DFT-PBEsol predicts that SrAl2O4 (P6322) (on the lattice of BaAl2O4) (remark: without LO-TO splitting) has a maximum zone-center phonon frequency (no LO-TO splitting) of 954 cm^-1.
DFT-PBEsol gives rock-salt InN (Fm-3m) (-2.4% biaxial strain in (110), no Poisson relaxation) a softest optical mode frequency at q = 0 (negative if unstable) of 302.8 cm^-1.